Calculated properties

Compound, Symmetry, Theory, Volume [Å³ per atom]
AuRhLaGe2, P4/nmm, DFT-r2SCAN, 19.8